DFT results

| compound | symmetry | method | remark | formation energy [eV per atom] | experiment |
|---|---|---|---|---|---|
| PtZnSi | F-43m | DFT-r2SCAN | - | -0.46 | - |
| Ta₃CN₂ | P6̄2m, hexagonal | r2SCAN+D3(BJ)-ATM | - | -1.05 | - |
| SnHf₃ | Pm3̄n, cubic | optB88-vdW | - | -0.20 | - |
| Al₅Rh₃Ru₂ | P4/mmm, tetragonal | MACE-MPA-0 (machine-learned potential) | - | -0.96 | - |
| Sc₂Te₃ (scandium sesquitelluride) | R3̄c, rhombohedral | DFT-PBEsol | - | -1.19 | - |
| C16 CuAl₂ | - | AM05 | - | -0.16 | formation enthalpy = -40.2 kJ/mol, or -0.139 eV/atom (θ) |
| Ga₅P₄Sb | Imm2, orthorhombic | DFT-PBEsol | - | -0.31 | - |
| In4SbAs5 | Imm2 | SG4 | - | 0.02 | - |
| Al₂Zn₂Sr | P4/mmm, tetragonal | optPBE-vdW | - | -0.31 | - |
| Nb2Ru | I4/mmm | BEEF-vdW | - | -0.20 | - |
| In₆PAs₅ | P4̄m2, tetragonal | PET-MAD-S 1.6 (machine-learned potential) | - | -0.38 | - |
| OsRbCsO₄ | I4̄, tetragonal | DFT-HSE06 | - | -1.32 | - |
| AgSbSe | Pnma, orthorhombic | SOGGA | - | -0.01 | - |
| Sn₂InMg₉ | P4/mmm, tetragonal | SG4 | - | -0.16 | - |
| FeNaSe₂ | I4̄m2, tetragonal | DFT (LDA) | not the ground state; doubtful | -0.46 | - |
| Al₂In₂CaBaTe₈ | P422, tetragonal | DFT-PBEsol | - | -0.76 | - |